Simulation summary

At the ωB97M-V//ωB97X-D3(BJ) level, the gas-phase dissociative electron attachment e⁻ + SbCl2(OtBu) → SbCl2⁻ + OtBu (remark: not checked against measurements; a ground state's spin is unsure) shows a thermodynamic threshold (T = 0 K) of 1.21 eV.

At the ωB97M-V//ωB97X-D3(BJ) level, the gas-phase dissociative electron attachment e⁻ + P(SiMe3)Cl2 → P(SiMe3)Cl + Cl⁻ (remark: not checked against measurements) shows a thermodynamic threshold (T = 0 K) of -0.14 eV.

According to B2GP-PLYP-D3(BJ)//ωB97X-D3(BJ), the gas-phase dissociative ionization e⁻ + Pt(NH2)(acac) → Pt(acac)⁺ + NH2 + 2 e⁻ (acac: acetylacetonato) (remark: not checked against measurements) has a thermodynamic threshold (T = 0 K) of 10.66 eV.

At the r2SCAN-D4//ωB97X-D3(BJ) level, the gas-phase dissociative ionization e⁻ + Ge(hmds)(OH) → Ge(hmds)⁺ + OH + 2 e⁻ (hmds: bis(trimethylsilyl)amido) (remark: not checked against measurements) shows a thermodynamic threshold (T = 0 K) of 10.00 eV.